{"compound": "CoAgAl2", "space_group": "P4/mmm", "system": "neutral Co-on-Ag antisite, under -2.4% of biaxial strain in the (001) plane (on the ordered crystal's own axes), 32-atom cell", "method": "DFT-PBEsol", "avg. 1NN radial relaxation around the defect (+ outward, − inward) [Å]": -0.068, "maximum atomic displacement in the host lattice [Å]": 0.083}
{"compound": "scandium silicide Sc5Si3", "space_group": "No. 193", "system": "neutral V_Si, periodic cell with 32 atoms", "method": "DFT-PBEsol", "avg. 1NN radial relaxation around the defect (+ outward, − inward) [Å]": 0.023, "maximum atomic displacement in the host lattice [Å]": 0.118}
{"compound": "Mo2W2Se7Te", "space_group": "No. 6", "system": "neutral Mo_Se (site 2 of 7), periodic cell with 24 atoms", "method": "rev-vdW-DF2", "avg. 1NN radial relaxation around the defect (+ outward, − inward) [Å]": -0.045, "maximum atomic displacement in the host lattice [Å]": 0.125}
{"compound": "yttrium scandium indium nitride YSc2InN4", "space_group": "No. 160", "system": "neutral V_Y, periodic cell with 32 atoms", "method": "DFT-PBE", "avg. 1NN radial relaxation around the defect (+ outward, − inward) [Å]": 0.135, "maximum atomic displacement in the host lattice [Å]": 0.158}
{"compound": "Co-Ni-Al compound CoNiAl", "space_group": "No. 156", "system": "neutral V_Al, periodic cell with 27 atoms", "method": "DFT-PBEsol", "avg. 1NN radial relaxation around the defect (+ outward, − inward) [Å]": -0.027, "maximum atomic displacement in the host lattice [Å]": 0.071}
{"compound": "HgCd2S2Se", "space_group": "No. 156", "system": "neutral V_Cd (next to 1 S and 3 Se), periodic cell with 24 atoms", "method": "DFT-PBE", "avg. 1NN radial relaxation around the defect (+ outward, − inward) [Å]": -0.164, "maximum atomic displacement in the host lattice [Å]": 0.167}
{"compound": "Y-Ag-In compound YAg4In", "space_group": "No. 216", "system": "neutral In_Ag, periodic cell with 24 atoms", "method": "DFT (LDA)", "avg. 1NN radial relaxation around the defect (+ outward, − inward) [Å]": 0.006, "maximum atomic displacement in the host lattice [Å]": 0.085}
{"compound": "ordered In0.125Ga0.875Se", "space_group": "No. 156", "system": "neutral V_Ga (site 4 of 7), periodic cell with 48 atoms", "method": "PBE+D3(BJ)", "avg. 1NN radial relaxation around the defect (+ outward, − inward) [Å]": -0.618, "maximum atomic displacement in the host lattice [Å]": 1.196}